r2SCAN predicts that (101̄0) cleavage with As replacing N atoms at the fracture plane in aluminum nitride (space group P6₃mc, hexagonal) (B4 structure, planar density of arsenic atoms 1.62/nm², equivalent to 1 in 4 primitive cells of the plane, zero net cell charge, atomic layers 1.79 Å apart at the cleavage plane, each half ending in Al and N) (remark: not checked against measurements; may depend on the slab's thickness) has a segregation energy per As atom from the bulk to the relaxed fracture surface (negative for an embrittler) of -3.90 eV, a change in relaxed work of separation ΔW_sep/W_sep,0 relative to the pure crystal of -20.9 % and an ideal work of separation to form two relaxed surfaces of 3.83 J/m2.
r2SCAN gives (111) cleavage with As replacing Cu atoms at the fracture plane in copper (space group Fm3̄m, cubic) (1 As per 4 primitive in-plane unit cells (planar density 4.52 × 10¹⁴ cm⁻²), electrically neutral cell, fracture plane between layers initially 2.06 Å apart) (remark: this method missed its lab check) a segregation energy per As atom from the bulk to the relaxed fracture surface (negative for an embrittler) of -1.27 eV and a change in relaxed work of separation ΔW_sep/W_sep,0 relative to the pure crystal of -29.3 %.